First-principles data

crystal; symmetry; method; surface energy [J/m²]
(331)-oriented Er2RuIr surface; Fm-3m, cubic; DFT-r2SCAN; 1.98